DFT results

LiMg2 (space group R32) by PET-MAD-S 1.6 (machine-learned potential) => volume per atom 21.5 Å3/atom